Computed values

Q: What does r²SCAN+rVV10 give for HgAsO3 in P-31m?
A: The net magnetic moment μ is 0.00 μB per atom.

Task: estimate the r2SCAN result for trigonal InGeTe$_3$ in P$\bar{3}$1m, No. 162.
Answer: net magnetic moment μ 0.00 μB per atom

Q: What does r2SCAN give for DyCu4In in F-43m (remark: 4f moments left out)?
A: The net magnetic moment μ is 0.00 μB per atom.

Q: What does r²SCAN+U give for tetragonal CaMg$_6$MnO$_8$ in P4/mmm, No. 123?
A: The net magnetic moment μ is 0.00 μB per atom.